DFT results

compound & case & theory & remark & E_ads of the molecule (negative = bound) [eV] \\
\hline
methylated amorphous SiO2 (a model of SiOCH), with 2.8 Si-CH3 and 1.4 OH per nm² & (1,3-cyclohexadiene)(p-cymene)ruthenium adsorbed on a full inhibitor layer of (dimethylamino)trimethylsilane (bound by SiMe3(NMe2) + H* → SiC3H9* + C2H7N; 0.7 per nm²), 1.45 nm² cell & HSE06-D3(BJ)//r2SCAN+rVV10 & not checked against measurements; one patch of a glass that a learned potential made; the slab may have a lower form & -0.90 \\